Computed values

TiCdSb<sub>2</sub> (R3m) | PET-OMAD-S (machine-learned potential) | lowest zone-center optical phonon frequency (negative if imaginary): 48.76 1/cm
SbScSe<sub>2</sub>Te (R3m) | r²SCAN+D3(BJ) | V/N: 27.1 Å3/atom